Computed values

DFT-PBEsol gives LiCa2PO in P4/mmm a CBM effective mass of 0.18 m₀.

DFT-r2SCAN predicts that ZnHgMg2Se4 in #115 has a CBM effective mass of 0.15 m₀.

vdW-DF-C09 predicts that Zn4MgS3Te2 in #44 has a CBM effective mass of 0.14 m₀.

TASK predicts that Mg2Li2SbAs in #99 (remark: doubtful) has a CBM effective mass of 0.39 m₀.

DFT-HSE06 predicts that Ag2BeGeTe3Se in #1 has a CBM effective mass of 0.29 m₀.

DFT (LDA) predicts that HgCd2Mg2Se5 in #44 has a CBM effective mass of 0.08 m₀.

DFT-PBEsol gives SnCa2SeS2 in #5 (remark: doubtful) a CBM effective mass of 0.17 m₀.

r2SCAN+D3(BJ)-ATM predicts that PtAgKF6 in #149 (remark: doubtful) has a CBM effective mass of 4.80 m₀.

DFT-PBEsol gives TiLiNO in #187 (remark: doubtful) a CBM effective mass of 0.72 m₀.

DFT-PBEsol gives Na2CdPbO4 in I-42m a CBM effective mass of 0.26 m₀.

HLE17 predicts that Zn2Cd3S3Se2 in #160 has a CBM effective mass of 0.19 m₀.

DFT-PBEsol gives Ag3LiGe2O6 in #4 (remark: doubtful: the gap is so narrow that the bands may be inverted) a CBM effective mass of 0.41 m₀.

rVV10 predicts that As2OS2 in #129 (remark: doubtful: the gap is so narrow that the bands may be inverted) has a CBM effective mass of 0.26 m₀.

PBEsol+SOC predicts that KIrS2 in P3m1 has a CBM effective mass of 0.39 m₀.

rSCAN predicts that ordered Sr0.75Ca0.25S in #221 has a CBM effective mass of 0.42 m₀.

DFT-PBEsol predicts that HgCuNaSiSSe3 in #1 has a CBM effective mass of 0.10 m₀.

rVV10 predicts that PSeCl in #11 has a CBM effective mass of 0.59 m₀.

DFT-HSE06 predicts that Al3BP3Sb in Amm2 has a CBM effective mass of 0.34 m₀.

DFT-PBEsol gives CsRbTe in #129 a CBM effective mass of 0.28 m₀.

r2SCAN+SOC predicts that AgAuF6 in #148 has a CBM effective mass of 1.34 m₀.

DFT-PBEsol predicts that Ag2Bi2S3Se in C2 (remark: doubtful) has a CBM effective mass of 0.14 m₀.

r2SCAN+SOC gives GaAlNa2Se4 in #121 (remark: doubtful) a CBM effective mass of 0.44 m₀.

N12 predicts that Nb2MgO6 in #12 (remark: doubtful) has a CBM effective mass of 1.57 m₀.

AM05+U predicts that ZnCd4S4Te in #119 has a CBM effective mass of 0.10 m₀.